First-principles data

LDA gives MgPb$_{3}$Sn$_{2}$Se$_{6}$ in P3m1, no. 156 (+2% strain along [11$\bar{2}$0], no Poisson relaxation) an energy relative to the unstrained cell of 3.081 meV/atom and a uniaxial stress, positive in tension of 1.887 GPa.

SevenNet-l3i5 (machine-learned potential) gives MnMo$_{7}$ in P4/mmm, no. 123 (under biaxial strain of +1.6% in the (100) plane) an energy relative to the unstrained cell of 4.930 meV/atom and a mean in-plane stress, positive in tension of 3.111 GPa.

PET-OMAD-S (machine-learned potential) predicts that WPd3Cu2 in P4/mmm (-2% biaxial strain in the (001) plane) has an energy relative to the unstrained cell of 6.999 meV/atom and a mean in-plane stress, positive in tension of -4.267 GPa.

r2SCAN gives B-Ta2O5 in C2/c (+0.75% uniaxial strain along [100]) an energy relative to the unstrained cell of 0.509 meV/atom and a uniaxial stress, positive in tension of 2.011 GPa.

SevenNet-0 (machine-learned potential) predicts that TaRhCoPt in Pmmm, no. 47 (-1% [001] uniaxial strain) has an energy relative to the unstrained cell of 0.860 meV/atom and a uniaxial stress, positive in tension of -1.899 GPa.

PBEsol predicts that Ca$_{2}$Al$_{3}$Ga$_{5}$ in Amm2, no. 38 (under biaxial strain of +3% in the (010) plane) (remark: doubtful) has an energy relative to the unstrained cell of 12.75 meV/atom.

PBEsol predicts that SrGaSiH in P3m1 (+1.2% biaxial strain in the (10-10) plane) has an energy relative to the unstrained cell of 1.456 meV/atom and a mean in-plane stress, positive in tension of 1.306 GPa.

mBEEF gives Mg5PdIn2 in I4/mmm (-0.5% biaxial strain in the (001) plane) an energy relative to the unstrained cell of 0.360 meV/atom and a mean in-plane stress, positive in tension of -0.506 GPa.

r2SCAN gives 6H hexagonal perovskite Ba$_{3}$SrTa$_{2}$O$_{9}$ (+2.4% biaxial strain in (0001), no Poisson relaxation) an energy relative to the unstrained cell of 12.92 meV/atom and a mean in-plane stress, positive in tension of 5.309 GPa.

CHGNet 0.3.0 (machine-learned potential) gives wurtzite AlN in P63mc (+1.12% shear strain between [11-20] and [1-100]) an energy relative to the unstrained cell of 0.306 meV/atom and a shear stress of 0.723 GPa.

PBEsol gives HgZnSSe in R3m, no. 160 (under biaxial strain of -3% in the (0001) plane) an energy relative to the unstrained cell of 13.11 meV/atom and a mean in-plane stress, positive in tension of -2.930 GPa.

HSE06 gives BaMgZn$_{2}$ in R3m, no. 160 (-2% [0001] uniaxial strain) (remark: doubtful) an energy relative to the unstrained cell of 1.402 meV/atom.

CHGNet 0.3.0 (machine-learned potential) gives TiHf$_{2}$VO$_{8}$ in C222, no. 21 (under biaxial strain of +2% in the (100) plane) an energy relative to the unstrained cell of 4.505 meV/atom and a mean in-plane stress, positive in tension of 2.930 GPa.

rMS-RPBEl predicts that In$_{5}$GaSb$_{6}$ in C222, no. 21 (under biaxial strain of +3% in the (010) plane) has an energy relative to the unstrained cell of 11.02 meV/atom and a mean in-plane stress, positive in tension of 1.698 GPa.

MACE-MPA-0 (machine-learned potential) gives Ir4Rh5Ni in P4/mmm (-1.5% uniaxial strain along [001], other dimensions held) an energy relative to the unstrained cell of 4.865 meV/atom and a uniaxial stress, positive in tension of -7.652 GPa.

MACE-MPA-0 (machine-learned potential) predicts that Sc3HfCo4 in Pmmm (-1.5% biaxial strain in the (001) plane) has an energy relative to the unstrained cell of 4.918 meV/atom and a mean in-plane stress, positive in tension of -3.507 GPa.